Compound, Space group, System, Method, Remark, Log10 of the solubility in Cl atoms per host atom (100 °C), Log10 of the solubility in Cl atoms per host atom (400 °C), Log10 of the solubility in Cl atoms per host atom (800 °C)
nickel monoaluminide (NiAl), Pm3̄m, "chlorine in an interstitial position, P_HCl = P_H₂ = 1 bar, solid solution only, compounds not considered", RPBE on rescaled r2SCAN geometries, "not checked against measurements; the small cell strains the interstitial, raising its energy", -91.1, -52.5, -34.6
RuSi, Pm-3m, "interstitial Cl, under 1 bar of Cl2, if no compound forms", RPBE on rescaled r2SCAN geometries, "not checked against measurements; the small cell strains the interstitial, raising its energy", -121.0, -69.1, -45.0
TaC, Fm-3m, "interstitial Cl, Cl takes a site of C and pushes that atom out, under 1 bar each of HCl and H2, if no compound forms", r²SCAN, "not checked against measurements; the small cell strains the interstitial, raising its energy", -127.3, -72.6, -47.1
IrAl, Pm-3m, "interstitial Cl, under 1 bar of Cl2, if no compound forms", PBEsol on rescaled r2SCAN geometries, "not checked against measurements; the real crystal is probably full of vacancies, unlike this ideal one; the small cell strains the interstitial, raising its energy", -110.2, -63.0, -41.1
copper dialuminide (CuAl₂), I4/mcm, "chlorine in an interstitial position, Cl₂ partial pressure of 1 bar, provided no compound precipitates", PBEsol on rescaled r2SCAN geometries, not checked against measurements, -21.1, -13.9, -10.5
palladium (Pd), Fm3̄m, "chlorine in an interstitial position, P_HCl = P_H₂ = 1 bar, solid solution only, compounds not considered", r2SCAN+rVV10 on rescaled r2SCAN geometries, "not checked against measurements; run without spin, though r2SCAN would give the crystal moments", -59.4, -35.3, -24.0
rhodium (Rh), Fm3̄m, "one chlorine atom captured by a single vacancy, vacancies in thermal equilibrium, HCl and H₂ partial pressures of 1 bar each, neglecting compound formation", RPBE on rescaled r2SCAN geometries, not checked against measurements, -56.8, -33.0, -21.8
iridium (Ir), Fm3̄m, "chlorine in an interstitial position, Cl₂ partial pressure of 1 bar, provided no compound precipitates", r2SCAN+rVV10 on rescaled r2SCAN geometries, "not checked against measurements; the small cell strains the interstitial, raising its energy", -116.9, -67.0, -43.9